formula	case	method	remark	result
SiHBr2(ads) → SiHBr(ads) + Br(ads) on Si-terminated tetragonal WSi2(112)	-	harmonic transition-state theory on rev-vdW-DF2	this method missed its lab check on barriers; no saddle, as the path falls straight to the products	log10(k1/s⁻¹), forward step, T = 200 °C 11.3; log10(k1/s⁻¹), forward step, T = 300 °C 11.4; log10(k1/s⁻¹), forward step, T = 400 °C 11.5
reaction Hf(CpH)Cl* → Hf(CpH)* + Cl* on Hf/N-terminated HfN(100)	-	harmonic transition-state theory on r2SCAN+rVV10//rev-vdW-DF2	the same calculation in rev-vdW-DF2 missed its lab check on barriers	log10(k1/s⁻¹), forward step, T = 200 °C 2.5; log10(k1/s⁻¹), forward step, T = 300 °C 4.3; log10(k1/s⁻¹), forward step, T = 400 °C 5.6; log10 of the backward rate constant in site⁻¹ s⁻¹ at 300 °C and unit coverages 8.5
reaction Pt(Cp)* + H* → Pt* + CpH* on Pt(111)	-	harmonic transition-state theory on RPBE//rev-vdW-DF2	the saddle is only one stage's, and another may be higher; DFT didn't follow the whole path	log10 of the site-normalized forward rate constant in s⁻¹ at unit coverages, 200 °C 0.0; log10 of the site-normalized forward rate constant in s⁻¹ at unit coverages, 300 °C 2.3; log10 of the site-normalized forward rate constant in s⁻¹ at unit coverages, 400 °C 3.9; log10 of the backward rate constant in site⁻¹ s⁻¹ at 300 °C and unit coverages 12.4
surface reaction N2O* → NO* + N* over Ru(0001) at a chd coverage of 1.9 per nm²	1.59 nm² cell, chd: 1,3-cyclohexadiene	harmonic transition-state theory on optB88-vdW//rev-vdW-DF2	the same calculation in rev-vdW-DF2 missed its lab check on clean surfaces' barriers	log10(k1/s⁻¹), forward step, T = 200 °C 11.4; log10(k1/s⁻¹), forward step, T = 300 °C 11.7; log10(k1/s⁻¹), forward step, T = 400 °C 11.9; log10 of the backward rate constant in site⁻¹ s⁻¹ at 300 °C and unit coverages -5.6; log10 of the reactive sticking coefficient at 300 °C, neglecting site blocking by the layer 0.0
reaction Al(CH3CH(CH2)CH3)Cl2* → Al(CH3CH(CH2)CH3)Cl* + Cl* on Al-terminated D023-ZrAl3(110)	-	harmonic transition-state theory on r2SCAN+rVV10//rev-vdW-DF2	the same calculation in rev-vdW-DF2 missed its lab check on barriers	log10(k1/s⁻¹), forward step, T = 200 °C 11.2; log10(k1/s⁻¹), forward step, T = 300 °C 11.5; log10(k1/s⁻¹), forward step, T = 400 °C 11.7; log10 of the backward rate constant in site⁻¹ s⁻¹ at 300 °C and unit coverages 11.0; log10 of the reaction probability per incident gas molecule at 300 °C 0.0
the reaction Si3H8* → SiH3SiHSiH3* + H* on Si-terminated NbSi2(10-12) precovered with 16.3 F per nm²	1.53 nm² cell	harmonic transition-state theory on r2SCAN+rVV10//rev-vdW-DF2	the same calculation in rev-vdW-DF2 missed its lab check on clean surfaces' barriers; the surface itself rearranges; the layer rearranges into a lower form than its reference; it may split as it lands; the layer has a lower arrangement that the search missed; counts from the reactant's rearranged layer; may include a further rebuilding of the surface	log10(k1/s⁻¹), forward step, T = 200 °C 2.7; log10(k1/s⁻¹), forward step, T = 300 °C 4.4; log10(k1/s⁻¹), forward step, T = 400 °C 5.6
the reaction Ni(iPr-dad)2* → Ni(CH3CH(CH3)NCHCHNC(CH3)CH3)(iPr-dad)* + H* on Ni/Si-terminated NiSi(111) precovered with 3.9 CH3 per nm²	1.54 nm² cell, iPr-dad: 1,4-diisopropyl-1,4-diazabutadiene	harmonic transition-state theory on rev-vdW-DF2	this method missed its lab check on clean surfaces' barriers; may be too fast, as any rise to the separated fragments isn't counted	log10(k1/s⁻¹), forward step, T = 200 °C 5.9; log10(k1/s⁻¹), forward step, T = 300 °C 6.9; log10(k1/s⁻¹), forward step, T = 400 °C 7.6
dissociation of adsorbed O2 into 2 adsorbed O atoms on Ir(111) at a Cl precoverage of 7.8 nm⁻²	A = 1.03 nm²	harmonic transition-state theory on r2SCAN+rVV10//rev-vdW-DF2	the same calculation in rev-vdW-DF2 missed its lab check on clean surfaces' barriers; the layer rearranges into a higher form than its reference, and a lower one may exist; the search may have missed a lower arrangement of the layer	log10(k1/s⁻¹), forward step, T = 200 °C 10.5; log10(k1/s⁻¹), forward step, T = 300 °C 11.0; log10(k1/s⁻¹), forward step, T = 400 °C 11.3; log10 of the backward rate constant in site⁻¹ s⁻¹ at 300 °C and unit coverages -2.2